Simulation summary

HISS run on Al2BaTe4(100) slab [P4/nbm], film thickness 12.7 Å finished: IP = 6.26 eV
TASK run on Ag2Br4Hg(101) slab [I-42m], film thickness 5.4 Å finished: IP = 6.67 eV
rev-vdW-DF2 run on BiSbTe3 [R3m], atomically thin sheet, number of layers: 2 (remark: doubtful) finished: IP = 5.03 eV
DFT (r2SCAN) run on Bi2ClInS4(010) slab [C2/m], film thickness 7.8 Å finished: IP = 6.54 eV
hybrid DFT (HSE06) run on O3SiZn(100) slab [Pnma], film thickness 9.8 Å finished: IP = 7.34 eV
hybrid DFT (HSE06) run on Ga4InSb5(010) slab [Imm2], film thickness 10.9 Å finished: IP = 4.77 eV
optB88-vdW run on LiNaSe2Zn(110) slab [C2/m], film thickness 15.2 Å finished: IP = 5.27 eV
DFT-PBEsol run on As4Ca5P4(010) slab [C2/m], film thickness 18.1 Å finished: IP = 3.70 eV
DFT (LDA) run on InGa3N4 [I-42m], (100) surface, 11.6 Å film finished: IP = 4.58 eV
GAM run on Fr2Se(110) slab [Fm-3m], film thickness 8.9 Å finished: IP = 2.95 eV
r²SCAN+SOC run on Al2Cs2P2S(010) slab [C2/m], film thickness 5.9 Å finished: IP = 3.82 eV
r²SCAN+D3(BJ)-ATM run on InSbSe3 [P3m1], atomically thin sheet, number of layers: 3 (remark: doubtful) finished: IP = 4.50 eV
SCAN+rVV10 run on I3K2Na(100) slab [Immm], film thickness 7.2 Å finished: IP = 5.46 eV
DFT (LDA) run on CdAl4As4Se [R3m], (11-20) surface, 4.0 Å film finished: IP = 5.88 eV
r²SCAN+D3(BJ)-ATM run on As4GaIn4Sb(010) slab [Cm], film thickness 8.6 Å finished: IP = 5.05 eV
DFT (r2SCAN) run on Hf2S4Se2Ti, neutral Se antisite on the S site (Se(S)) (next to 2 Hf and 1 Ti) in a sheet, 27-atom supercell finished: IP = 6.06 eV
DFT (LDA) run on Cd2HgTe3(010) slab [Imm2], film thickness 6.9 Å finished: IP = 5.19 eV
rev-vdW-DF2 run on Cl2O4Sr [Ccce], atomically thin sheet, 1 monolayer finished: IP = 4.97 eV
DFT (LDA) run on monoclinic GaTe, atomically thin sheet, 1 monolayer finished: IP = 5.01 eV [observed: GaTe (C2/m): ionisation energy = 4.95 eV]
DFT (LDA) run on Hf2SSe3 [P2/m], atomically thin sheet, number of layers: 2 finished: IP = 5.82 eV
hybrid DFT (HSE06) run on I5KRb4(100) slab [I4/mmm], film thickness 10.2 Å finished: IP = 5.96 eV
DFT (LDA) run on ClHSZr [R3m], atomically thin sheet, number of layers: 2 (remark: doubtful) finished: IP = 6.88 eV
BEEF-vdW run on NaS2Sb, (001) thin film, ca. 11 Å thick, outermost sodium exchanged for thallium finished: IP = 4.35 eV
vdW-DF-cx run on Li2PbO3, (010) film, about 14 Å thick, with Sn for the outermost Pb finished: IP = 5.78 eV